Calculated properties

Calculations on substitutional Br at a site 4.6 Å below the Mo(100) surface with RPBE on rescaled rev-vdW-DF2 geometries (remark: the same calculation in rev-vdW-DF2 missed its lab check on pure metals) yield a substitution energy ΔE_sub (Br source: HBr gas minus 0.5 H₂, Mo sink: solid Mo) of 4.61 eV.
Calculations on substitutional In at a site 3.1 Å below the W(100) surface with RPBE on rescaled rev-vdW-DF2 geometries (remark: the same calculation in rev-vdW-DF2 missed its lab check on pure metals) yield an E_subst for In replacing W, with μ(In) = E(InH₃, gas) − (3/2)E(H₂, gas) and μ(W) = E(solid W) per atom of 0.30 eV and an E_seg (vs. equivalent site 4.6 Å deep, negative when this site is preferred) of -0.36 eV.
With RPBE on rescaled rev-vdW-DF2 geometries, we obtain for substitutional N on one Si site 0.4 Å below the Si-terminated NbSi₂(101̄2) surface (N relaxes off the site) (remark: the same calculation in rev-vdW-DF2 missed its lab check on pure metals) an E_subst for N replacing Si, with μ(N) = E(NH₃, gas) − (3/2)E(H₂, gas) and μ(Si) = E(solid Si) per atom of 1.31 eV and an E_seg (vs. equivalent site 4.1 Å deep, negative when this site is preferred) of -2.14 eV.
Calculations on H in place of one Ti atom 4.7 Å below the Si-terminated C54-TiSi2(111) surface (axes a < b < c, H sits at the side of the vacancy, whose formation is included) with r2SCAN+rVV10 on rescaled rev-vdW-DF2 geometries (remark: the same calculation in rev-vdW-DF2 missed its lab check on pure metals; the clean surface is partly reconstructed) yield a substitution energy (H taken from gaseous ½ H2, Ti returned to solid Ti) of 4.12 eV.
Calculations on Sb in place of one Si atom 0.4 Å below the Si-terminated TaSi2(10-12) surface with BEEF-vdW on rescaled rev-vdW-DF2 geometries (remark: the same calculation in rev-vdW-DF2 missed its lab check on pure metals) yield an E_subst for Sb replacing Si, with μ(Sb) = E(SbH₃, gas) − (3/2)E(H₂, gas) and μ(Si) = E(solid Si) per atom of -2.00 eV and an E_seg (vs. equivalent site 4.2 Å deep, negative when this site is preferred) of -2.47 eV.
With RPBE on r2SCAN geometries, we obtain for Ti-site Ir in amorphous Ru₅₀Ti₅₀ (mean over sites) (remark: not checked against measurements; a learned potential made the glass; only 1 site gave a value) a substitutional formation energy referenced to bulk Ir and bulk Ti of 0.21 eV.
With rev-vdW-DF2, we obtain for ferromagnetic Ni(100) with one Ni atom at a depth of 3.4 Å replaced by Ru (remark: this method missed its lab check on pure metals) a formation energy of substitutional Ru on the Ni site, referenced to solid Ru and ferromagnetic solid Ni of 0.53 eV and an E_seg (vs. equivalent site 5.2 Å deep, negative when this site is preferred) of 0.04 eV.
Calculations on substitutional As at a site 4.3 Å below the Rh(111) surface with RPBE on rescaled rev-vdW-DF2 geometries (remark: the same calculation in rev-vdW-DF2 missed its lab check on pure metals) yield an E_subst for As replacing Rh, with μ(As) = E(AsH₃, gas) − (3/2)E(H₂, gas) and μ(Rh) = E(solid Rh) per atom of -0.33 eV.
With r2SCAN+rVV10 on rescaled rev-vdW-DF2 geometries, we obtain for Ti substituting for one W atom at a depth of 5.1 Å in Si-terminated tetragonal WSi₂(112) (remark: the same calculation in rev-vdW-DF2 missed its lab check on pure metals) an energy to replace one tungsten atom with titanium using the elemental solids as reservoirs of -0.23 eV.
With RPBE on rescaled rev-vdW-DF2 geometries, we obtain for O substituting for one Si atom at a depth of 4.2 Å in Si-terminated RhSi(011) (MnP structure) (axes b < a < c, O relaxes off the site) (remark: the same calculation in rev-vdW-DF2 missed its lab check on pure metals) an E_sub (O from H₂O(g) − H₂(g), Si to Si(s)) of 4.10 eV.
With rev-vdW-DF2, we obtain for the Hf_Al defect 2.7 Å beneath the Al-terminated (110) surface of γ-TiAl (indices of the four-atom cell) (remark: this method missed its lab check on pure metals) an energy to replace one aluminum atom with hafnium using the elemental solids as reservoirs of 1.40 eV and an E_seg (vs. equivalent site 5.5 Å deep, negative when this site is preferred) of 0.03 eV.
Calculations on a single Cu-for-Ru substitution 4.3 Å under the terminating Al plane of RuAl(100) with BEEF-vdW on rescaled rev-vdW-DF2 geometries (remark: the same calculation in rev-vdW-DF2 missed its lab check on pure metals) yield an energy to replace one ruthenium atom with copper using the elemental solids as reservoirs of 0.25 eV.
With r2SCAN+rVV10 on rescaled rev-vdW-DF2 geometries, we obtain for a single B-for-Pt substitution 1.0 Å under the terminating Si plane of PtSi(011) (axes b < a < c) (remark: the same calculation in rev-vdW-DF2 missed its lab check on pure metals; a host atom moved far off its site) an E_subst for B replacing Pt, with μ(B) = E(BH₃, gas) − (3/2)E(H₂, gas) and μ(Pt) = E(solid Pt) per atom of 1.51 eV and an E_seg (vs. equivalent site 4.0 Å deep, negative when this site is preferred) of -0.12 eV.
With r2SCAN, we obtain for Cu on W's site in amorphous W64B20N16 (mean over sites) (remark: not checked against measurements; a learned potential made the glass) a substitutional formation energy referenced to bulk Cu and bulk W of 0.80 eV.
With RPBE on rescaled rev-vdW-DF2 geometries, we obtain for substitutional F at a lattice site 4.6 Å below the stepped Ir(211) surface (remark: the same calculation in rev-vdW-DF2 missed its lab check on pure metals) a substitution energy ΔE_sub (F source: HF gas minus 0.5 H₂, Ir sink: solid Ir) of 4.66 eV.
With r2SCAN+rVV10 on rescaled rev-vdW-DF2 geometries, we obtain for the δ-Ni₂Si(100) slab in which one Ni atom 4.4 Å below the Ni-terminated surface is replaced by Ge (axes b < a < c) (remark: the same calculation in rev-vdW-DF2 missed its lab check on pure metals; the clean slab may be magnetic) a formation energy of substitutional Ge on the Ni site, referenced to solid Ge and ferromagnetic solid Ni of 2.39 eV.
With rev-vdW-DF2, we obtain for I_Co in CoSi(100) (Co/Si-terminated, site depth 3.0 Å) (I relaxes off the site) (remark: this method missed its lab check on pure metals; the clean slab may be magnetic; metastable, as a structure with a displaced host atom lies over 1 eV lower) an energy to replace cobalt with iodine, using ferromagnetic solid cobalt and gas-phase HI minus ½ H₂ as reservoirs of 6.90 eV.
Calculations on substitutional Sn at a site 4.2 Å below the Ru(0001) surface with r2SCAN+rVV10 on rescaled rev-vdW-DF2 geometries (remark: the same calculation in rev-vdW-DF2 missed its lab check on pure metals) yield a substitution energy E_sub (Sn from solid α-Sn, Ru to solid Ru) of 0.73 eV.
With BEEF-vdW on rescaled rev-vdW-DF2 geometries, we obtain for Al_Ni in NiSi(010) (Ni/Si-terminated, site depth 1.6 Å) (axes b < a < c) (remark: the same calculation in rev-vdW-DF2 missed its lab check on pure metals; metastable, as a structure with a displaced host atom lies lower) a formation energy of substitutional Al on the Ni site, referenced to solid Al and ferromagnetic solid Ni of 1.43 eV and an E_seg (vs. equivalent site 5.0 Å deep, negative when this site is preferred) of -0.44 eV.
With rev-vdW-DF2, we obtain for O in place of one Co atom 1.9 Å below the ferromagnetic Co(0001) surface (O relaxes off the site) (remark: this method missed its lab check on pure metals; metastable, as the impurity lies over 1 eV lower away from the site) an E_sub (O vs. H₂O(g) − H₂(g), Co vs. FM solid Co) of 3.10 eV and an E_seg (vs. equivalent site 4.0 Å deep, negative when this site is preferred) of 0.06 eV.
Calculations on substitutional Ga on one Si site 3.2 Å below the Si-terminated Mo₃Si(110) surface with rev-vdW-DF2 (remark: this method missed its lab check on pure metals) yield an E_subst for Ga replacing Si, with μ(Ga) = E(GaH₃, gas) − (3/2)E(H₂, gas) and μ(Si) = E(solid Si) per atom of -0.97 eV.
Calculations on Al in place of one Ir atom 0.8 Å below the Si-terminated IrSi(011) surface (axes b < a < c) with r2SCAN+rVV10 on rescaled rev-vdW-DF2 geometries (remark: the same calculation in rev-vdW-DF2 missed its lab check on pure metals) yield an energy to replace one iridium atom with aluminum using the elemental solids as reservoirs of 0.10 eV.
With RPBE on rescaled rev-vdW-DF2 geometries, we obtain for W in place of one Mo atom 2.3 Å below the Mo/Si-terminated tetragonal MoSi2(110) surface (remark: the same calculation in rev-vdW-DF2 missed its lab check on pure metals) an energy to replace one molybdenum atom with tungsten using the elemental solids as reservoirs of 0.47 eV and an E_seg (vs. equivalent site 4.6 Å deep, negative when this site is preferred) of 0.02 eV.
With rev-vdW-DF2, we obtain for Ru in place of one Pd atom 2.3 Å below the Pd(111) surface (remark: this method missed its lab check on pure metals; magnetic, but relaxed without spin) an energy to replace one palladium atom with ruthenium using the elemental solids as reservoirs of 0.45 eV and an E_seg (vs. equivalent site 4.5 Å deep, negative when this site is preferred) of -0.05 eV.